DFT results

compound	symmetry	theory	result
monoclinic F6NbSn	C2/m, no. 12	r2SCAN	average on-site plus induced spin moment μs per Nb 1 μ_B
hexagonal HoIrSn	P-62m, no. 189	r2SCAN	electron occupation of the 5d subshell per holmium atom 2.1; occupied Ho 5d band center relative to the Fermi level -2.67 eV; electron occupation of the 5d subshell per iridium atom 8.1; occupied Ir 5d band center relative to the Fermi level -2.50 eV; electron occupation of the 5s subshell per tin atom 1.3; occupied Sn 5s band center relative to the Fermi level -7.97 eV